Computed values

Task: estimate the r2SCAN result for a NiPtGeSi(010) slab [P2_1/m] (film 5.4 angstroms in thickness).
Answer: surface energy 1.5 J/m2

Q: What does r2SCAN give for the (11-20) surface of NiCuAl3 [P-3m1] (4.1 Å film) (remark: doubtful)?
A: The density of states within about 0.2 eV of the Fermi level is 0.560 states/eV per atom.

Task: estimate the PBEsol result for TaAgCu2Se4 [P-42m].
Answer: volume 24 Å³/atom

Q: What does PBE+U give for ordered K1.5Rb0.5NiO2 [Amm2]?
A: The largest spin moment on one atom is 1.525 μB.

Q: What does revPBE give for a (001) slab of gold diantimonide (AuSb2) [Pa-3] (film 10.2 angstroms in thickness)?
A: The work function is 4.1 eV.

Q: What does PET-MAD-S 1.6+D3(BJ) (machine-learned potential) give for a wurtzite cadmium selenide(11-20) slab [P6_3mc] (film 4.3 angstroms in thickness)?
A: The surface energy is 0.4 J/m2.

Task: estimate the PBE result for Mg at the Ga position (Mg_Ga) (site 2 of 2) in AlGa2ScO6 [R3] (on 1 of 8 sublattice sites).
Answer: net spin moment of the cell 0.998 μB and largest spin moment on one atom 0.074 μB

Q: What does PBEsol give for a L12 Rh3Hf(111) slab (film 11.2 angstroms in thickness)?
A: The density of states within about 0.2 eV of the Fermi level is 1.040 states/eV per atom.

Task: estimate the PBE result for a neutral native Si interstitial (Si_i) in beta-tin silicon (32-atom simulation cell).
Answer: density of states within about 0.4 eV of the Fermi level 0.367 states/eV per atom

Task: estimate the PBEsol result for the (010) surface of CoNiGeSi [P21/m] (6.5 Å film).
Answer: surface energy 2.1 J/m2

Q: What does PBEsol give for a Nb3CN2(100) slab [C2/m] (film 4.7 angstroms in thickness)?
A: The density of states within about 0.2 eV of the Fermi level is 0.533 states/eV per atom.

Task: estimate the PBE result for the (11-20) surface of Cs2BrCl [R-3m] (10.0 Å film) (remark: doubtful: it includes the strain energy of another functional's geometry).
Answer: surface energy 0.2 J/m2

Q: What does PBEsol give for an InGa2AsSb2(11-20) slab [P3m1] (film 6.5 angstroms in thickness)?
A: The electron affinity is 4.6 eV.

Q: What does PBEsol give for the (100) surface of LaIr2Si2 [P4/nmm] (6.3 Å film)?
A: The work function is 4.0 eV.

Q: What does PBEsol give for a neutral native P interstitial (P_i) in Hf3Si3P8 [Imm2] (28-site supercell, all Δμ = 0 relative to the elemental phases) (remark: doubtful: it includes the strain energy of another functional's geometry)?
A: The formation energy is 0.9 eV.

Task: estimate the rVV10 result for 6R-CaSi2 [R-3m].
Answer: density of states within about 0.4 eV of the Fermi level 0.176 states/eV per atom